Calculated properties

Task: estimate the r2SCAN molecular dynamics result for a knocked-on boron atom in cubic boron nitride [F-43m] (bonded to 4 N, 184-atom cell at 0 K, kicked along [1 1 0.17], 28° from pointing at a bonded neighbour, on a line that passes 0.3 Å from the B atom 2.5 Å ahead).
Answer: maximum PKA displacement at a recoil energy of 11.9 eV 0.94 Å, maximum PKA displacement at a recoil energy of 17.2 eV 1.28 Å, maximum PKA displacement at a recoil energy of 20.6 eV 1.51 Å, maximum PKA displacement at a recoil energy of 24.8 eV 1.82 Å, maximum PKA displacement at a recoil energy of 29.7 eV 2.29 Å and maximum PKA displacement at a recoil energy of 35.7 eV 3.15 Å

Task: estimate the TASK result for O on N's site with added H near the interface of Si3N4 on the polar faces of GaN (6.0 Å into the GaN from interface 2, the N face, (000-1), of GaN against Si3N4) (remark: one site in one model; a metastable level in HSE06; the same calculation in HSE06 missed its lab check).
Answer: Fermi level position above the GaN VBM where the stable charge state changes between +1 and 0 0.63 eV

Task: estimate the transition-state theory on r2SCAN+rVV10 result for the reaction Si-O + H2 → Si-H + H-O of one molecule with one Si-O bond in a-SiO2 (normal density, bond-switching model) (at one 1.64 Å bond picked for a low transition state, with the attacked Si bonded to 4 O, and the leaving O to 2 Si at an angle of 129° to the bond) (remark: not checked against measurements; the glass is a bond-switching model; no tunnelling or back reaction).
Answer: pre-exponential factor including the ZPE term at 900 °C (log10 of the value in s⁻¹) 10.9

Q: What does HSE06 give for a chlorine interstitial (Cl(i)) in cubic Al8SbAs7 [F-43m] (an ordered alloy, with the pure elements as reservoirs) (remark: a lower state may be missing; not checked against measurements)?
A: The formation energy with the Fermi level at midgap is 1.06 eV, the equilibrium charge state for a mid-gap Fermi level is -1 e, the formation energy at the VBM for charge state +1 is 0.54 eV and the formation energy at the VBM for charge state -1 is 1.89 eV.